GGA-PBEsol run on (110)-oriented TiSnS₄ surface (Imma), slab thickness = 5.0 Å finished: IP = 6.01 eV